First-principles data

We ran LAK on Ta2MoCN2 (Pm) and found that its calculated band gap is 0.00 eV.
When Ba2Ca2TiRuO8 (Amm2) is calculated with SevenNet-l3i5 (machine-learned potential) (remark: doubtful: the cell and its end members may not have kept one structure), the energy of mixing from BaCaRuO4 and BaCaTiO4 in the I4mm structure is -4.658 meV/atom.